DFT results

| Crystal | Symmetry | Case | Theory | Remark | Substitution energy [eV] |
|---|---|---|---|---|---|
| monoclinic Ga₃AlN₄ | Pm, No. 6 | point defect Ge_Ga (site 1 of 3), 1 of 12 replaced | MACE-MPA-0 (machine-learned potential) | - | 0.89 |
| orthorhombic Co₃NiB₂ | Cmmm, No. 65 | point defect Cu_Co (site 3 of 3), 1 of 18 replaced | DFT-PBEsol | - | 0.50 |
| TiV3O8 | Cmmm | Cl substituting for O (site 1 of 3), 1 in 16 | DFT (LDA) | doubtful: it includes the strain energy of another functional's geometry | 3.20 |
| monoclinic Si₅GeN₈ | Cc, No. 9 | point defect O_N (site 8 of 8), 1 of 16 replaced | DFT (r2SCAN) | - | 1.45 |
| hexagonal TaAsCl | P-6m2, No. 187 | point defect Te_Cl, 1 of 8 replaced | PBE+D3(BJ) | - | 0.84 |
| rhombohedral BaTiO3 | R3m | Rb substituting for Ba, under -1% of biaxial strain in the (0001) plane, 1 in 7 | SevenNet-l3i5 (machine-learned potential) | - | 4.27 |
| Sn2S3Se | R-3m | Bi substituting for Se, 1 in 4 | PBEsol+D3(BJ) | doubtful: it includes the strain energy of another functional's geometry | 1.31 |
| monoclinic Cd₂Zn₃S₄Se | Cm, No. 8 | point defect Br_S (site 4 of 4), 1 of 12 replaced | DFT-PBE | - | 1.19 |
| cubic PdSi | P2₁3, No. 198 | point defect Ga_Si, 1 of 16 replaced | PET-OMAD-S (machine-learned potential) | - | -0.59 |
| orthorhombic SnSi₃CGe₃ | Pmm2, No. 25 | point defect In_Sn, 1 of 4 replaced | DFT (r2SCAN) | - | -0.19 |
| MgHgSeTe | R3m | Sb substituting for Se, 1 in 7 | DFT-PBEsol | - | 2.22 |
| trigonal Mg₂ZnO₃ | P-3m1, No. 164 | point defect Ga_Zn, 1 of 4 replaced | DFT-PBEsol | - | 1.37 |
| hexagonal HfNbCN | P-6m2, No. 187 | point defect B_C, 1 of 8 replaced | DFT (r2SCAN) | doubtful: it includes the strain energy of another functional's geometry | 0.87 |
| cubic PaN | Fm-3m, No. 225 | point defect Y_Pa, 1 of 27 replaced | PET-MAD-S 1.6 (machine-learned potential) | - | 0.29 |
| hexagonal InBaBO3F2 | P-62c | Zn substituting for B, 1 out of 6 | SevenNet-0 (machine-learned potential) | - | 5.80 |
| rhombohedral InGaAl₃As₅ | R3m, No. 160 | point defect Si_Al (site 3 of 3), 1 of 12 replaced | PET-OMAD-S (machine-learned potential) | - | 1.08 |
| CuCr2Se4 | I41/amd | Fe substituting for Cu, 1 in 4 | PET-OMat-S (machine-learned potential) | - | 0.44 |
| rhombohedral TiTaCN | R3m, No. 160 | point defect Nb_Ta, 1 of 7 replaced | DFT-PBEsol | - | 0.04 |
| Na3OBr | Pm-3m | S substituting for Br, 1 in 8 | PET-OMat-S (machine-learned potential) | - | 1.45 |
| HfSe₂ | - | point defect Pt_Hf in a sheet, 1 of 12 replaced | SevenNet-0 (machine-learned potential) | - | 3.65 |
| rhombohedral InCu₃O₂ | R-3m, No. 166 | point defect Zn_In, 1 of 4 replaced | PW91 | doubtful: it includes the strain energy of another functional's geometry | 0.43 |
| orthorhombic In₂Ga₄PAs₅ | Pmm2, No. 25 | point defect Al_Ga (next to 3 As and 1 P), 1 of 8 replaced | DFT-PBE | doubtful: it includes the strain energy of another functional's geometry | -0.35 |
| trigonal HfSnS₄ | P-3m1, No. 164 | point defect In_Sn, 1 of 4 replaced | PBE+D3(BJ) | - | 0.84 |
| monoclinic HfTa₂C₃ | C2/m, No. 12 | point defect O_C (site 1 of 2), 1 of 15 replaced | DFT-PBE | - | -2.54 |